crystal, space group, case, method, largest local magnetic moment (spin contribution) [Bohr magnetons], strain energy per atom [meV atom⁻¹], avg. in-plane stress (+ = tension) [GPa]
trigonal O6RuSrTe, P312, "-2.25% biaxial strain in the (0001) plane, other dimensions held", r2SCAN meta-GGA, 1.277, 16.38, -8.594